hexagonal Zr4CdC2As [P-6m2] by DFT (PBEsol) → ΔE_f -0.82 eV per atom
monoclinic Cs2SrSnGeTe4 [Cm] by DFT (PBEsol) → ΔE_f -0.84 eV per atom
Sc3RhCu2Al3 [P-62m] by MS-B86bl → ΔE_f -0.62 eV per atom
triclinic SnSbF5 [P1] by OFR2 (remark: doubtful: it includes the strain energy of another functional's geometry) → ΔE_f -2.21 eV per atom
MgPb3Se2Te2 [R3m] by r2SCAN meta-GGA → ΔE_f -0.71 eV per atom
monoclinic PdPt2Al4 [C2/m] by r2SCAN meta-GGA (remark: doubtful: it includes the strain energy of another functional's geometry) → ΔE_f -0.74 eV per atom
tetragonal V4CrRu3 [P4/mmm] by PET-OMat-S (machine-learned potential) → ΔE_f -0.25 eV per atom
FeTi2Te4 [C2/m] by DFT (PBEsol) → ΔE_f -0.54 eV per atom
orthorhombic Ta2NbReSe8 [Pmm2] by rev-vdW-DF2 → ΔE_f -0.74 eV per atom
tetragonal ordered Cs0.5K0.5CaAs [P4mm] by HSE06 hybrid DFT → ΔE_f -0.95 eV per atom
orthorhombic HfVMo2N2 [Amm2] by SCAN+rVV10 (remark: doubtful: it includes the strain energy of another functional's geometry) → ΔE_f -0.77 eV per atom
monoclinic K2CP2 [C2/m] by HSE06 hybrid DFT → ΔE_f -0.15 eV per atom
monoclinic SrVI4 [P2/m] by r²SCAN+rVV10 (remark: doubtful: it includes the strain energy of another functional's geometry) → ΔE_f -1.60 eV per atom
Hf2Ir [I4/mcm] by vdW-DF2 (remark: doubtful: it includes the strain energy of another functional's geometry) → ΔE_f -0.66 eV per atom
orthorhombic AgAu3Bi4O8 [Imm2] by DFT-LDA (remark: doubtful: it includes the strain energy of another functional's geometry) → ΔE_f -0.87 eV per atom
orthorhombic Cu2BiSbS2H4 [Amm2] by DFT-LDA (remark: doubtful: it includes the strain energy of another functional's geometry) → ΔE_f 0.21 eV per atom
tetragonal Mn5Fe4Pd [P4/mmm] by DFT (PBEsol) → ΔE_f 0.09 eV per atom
orthorhombic Ag2InSbSe4 [Aem2] by HSE06 hybrid DFT → ΔE_f -0.33 eV per atom
orthorhombic Y2TaCo2 [Immm] by PET-OMat-S (machine-learned potential) → ΔE_f -0.18 eV per atom
orthorhombic LaZnGa [Imma] by rev-vdW-DF2 (remark: doubtful: it includes the strain energy of another functional's geometry) → ΔE_f -0.48 eV per atom
tetragonal ZrTaCoSi2 [I-4m2] by DFT (PBEsol) → ΔE_f -0.49 eV per atom
rhombohedral LuBiO2 [R-3m] by vdW-DF-C09 → ΔE_f -2.59 eV per atom
Ge3SiC2 [Imm2] by LAK (remark: doubtful: it includes the strain energy of another functional's geometry) → ΔE_f 0.99 eV per atom
tetragonal Ca2MgAg4Al3 [P-4m2] by HSE06 hybrid DFT (remark: doubtful: it includes the strain energy of another functional's geometry) → ΔE_f -0.21 eV per atom
Fe2Ru2Pt4Ni5 [Cm] by r²SCAN+rVV10 (remark: doubtful: it includes the strain energy of another functional's geometry) → ΔE_f -0.03 eV per atom
rhombohedral Ni4AgCuAl2 [R-3m] by PET-OMat-S (machine-learned potential) → ΔE_f -0.28 eV per atom
tetragonal Ta5Rh4Co [P4/mmm] by PET-OMat-S (machine-learned potential) → ΔE_f -0.40 eV per atom
hexagonal BaRh2Sn [P63/mmc] by LDA+SOC → ΔE_f -0.42 eV per atom
cubic HfFe2Al [Pm-3m] by PET-OMat-S (machine-learned potential) → ΔE_f -0.31 eV per atom
C2N4O4Te3 [C2/c] by mBEEF (remark: doubtful: it includes the strain energy of another functional's geometry) → ΔE_f 0.36 eV per atom
tetragonal ordered TiTa0.5Nb0.5CoAl5 [I4/mmm] by DFT (PBEsol) → ΔE_f -0.26 eV per atom
In6PAs2Sb3 [P1] by r2SCAN meta-GGA → ΔE_f -0.28 eV per atom